Simulation summary

1. cryolite-type CrNa3F6: r2SCAN+U net magnetic moment 0.30 μB/atom
2. apatite-type Eu5P3O12Cl: DFT-r2SCAN net magnetic moment 1.67 μB/atom
3. Li15Ta16O48 in R3: DFT-r2SCAN net magnetic moment 0.01 μB/atom
4. PtRh6Ni in P4/mmm, #123: DFT-r2SCAN net magnetic moment 0.52 μB/atom
5. CdPaCl6 in R-3: r2SCAN+rVV10 net magnetic moment 0.12 μB/atom
6. C12H14N2NiO8 in P-1: r2SCAN+rVV10 net magnetic moment 0.05 μB/atom
7. Ni2MnTe3 in C2/m: DFT-r2SCAN net magnetic moment 0.44 μB/atom
8. AmTl9Se6 in I4/m, #87: r2SCAN+rVV10 net magnetic moment 0.00 μB/atom
9. Sr3Co4Si4 in I-43m: DFT-r2SCAN net magnetic moment 0.00 μB/atom
10. fcc NpH2: DFT-r2SCAN net magnetic moment 0.00 μB/atom
11. Fe7CoCaSr7O24 in R3m, #160: r2SCAN+U net magnetic moment 0.72 μB/atom
12. Na2MnCO7P in P21/m, #11: r2SCAN+U net magnetic moment 0.33 μB/atom
13. Cr4MnZnSe8 in F-43m, #216: DFT-r2SCAN net magnetic moment 1.21 μB/atom
14. Ru2FeMn in P4/mmm, #123: DFT-r2SCAN net magnetic moment 0.00 μB/atom
15. La6CoPt2Br3 in C2/m: r2SCAN+rVV10 net magnetic moment 0.04 μB/atom
16. V2MoMn3B4 in Amm2: DFT-r2SCAN net magnetic moment 0.60 μB/atom
17. Rb2LiPuI5 in Cmc21: r2SCAN+U net magnetic moment 0.67 μB/atom
18. TaCo2LaBa2O8 in P2/m, #10: r2SCAN+U net magnetic moment 0.00 μB/atom
19. PuPa3Li4Se8 in R-3m, #166: DFT-r2SCAN net magnetic moment 0.00 μB/atom
20. GaMn3V4 in Pmmm, #47: DFT-r2SCAN net magnetic moment 0.13 μB/atom
21. WMnCoIr in Pmmm: DFT-r2SCAN net magnetic moment 0.23 μB/atom
22. PaCe2Cs2S6 in C2/m, #12: r2SCAN+rVV10 net magnetic moment 0.27 μB/atom
23. TiTaFe2 in P4/mmm: DFT-r2SCAN net magnetic moment 0.27 μB/atom
24. CoHf in Immm, #71: DFT-r2SCAN net magnetic moment 0.00 μB/atom
25. Y2FeAl3 in P63/mmc: DFT-r2SCAN net magnetic moment 0.00 μB/atom
26. Np3LiNa4N8 in R-3m, #166: DFT-r2SCAN net magnetic moment 0.00 μB/atom
27. Ni9Sc2Ca in R-3m, #166: DFT-r2SCAN net magnetic moment 0.20 μB/atom
28. C16H12MnN8 in C2/c, #15: r2SCAN+rVV10 net magnetic moment 0.00 μB/atom
29. Ba3GaI2 in C2/m: r2SCAN+rVV10 net magnetic moment 0.00 μB/atom
30. PuRb2Br2Cl4 in C2/m, #12: r2SCAN+rVV10 net magnetic moment 0.00 μB/atom
31. U2SbO2 in I4/mmm: DFT-r2SCAN net magnetic moment 1.00 μB/atom
32. Cu3(OH)2F4 in P21/c: DFT-r2SCAN net magnetic moment 0.09 μB/atom